| Crystal | Space group | System | Functional | Remark | Result |
|---|---|---|---|---|---|
| hexagonal Mg1 Mn6 Sn6 | P6/mmm | (0001) surface plane | r²SCAN | on (0001), O next to Mg, H to Mn | r2SCAN activation energy for dissociation of adsorbed H2O 0.62 eV; r2SCAN transition-state energy for H2O dissociation -0.494 eV |
| orthorhombic C1 Ga1 Zr3 | Cmcm | (011) surface plane | r²SCAN | on (011), next to Zr | r2SCAN activation energy for dissociation of adsorbed H2O 0.31 eV; r2SCAN transition-state energy for H2O dissociation -0.98 eV; r2SCAN final-state (FS) energy of H2O split into neighbouring adsorbates -3.85 eV |